Calculated properties

an O vacancy near the interface of amorphous SiO2 on β-Ga2O3(010), 1.5 Å into the amorphous SiO2 from interface 1, at a site bonded to 2 Si by HISS (remark: one site in one model; a metastable level in HSE06; includes a wider rearrangement of the stack; the same calculation in HSE06 missed its lab check) → (+2/+1) defect level above EV of β-Ga2O3 3.63 eV, (+1/0) defect level above EV of β-Ga2O3 1.72 eV
V_O+NH defect near the interface of a-Al2O3 on β-Ga2O3(-201), depth in a-Al2O3 = 1.1 Å, relative to interface 1 by TASK (remark: one site in one model; one charge is only metastable; the glass itself may hold the carrier; the passivant doesn't stay bonded at the defect; includes a wider rearrangement of the stack; its depth differs with its charge; the same calculation in HSE06 missed its lab check) → (+6/+5) defect level above EV of β-Ga2O3 -0.15 eV, (+5/+4) defect level above EV of β-Ga2O3 -0.10 eV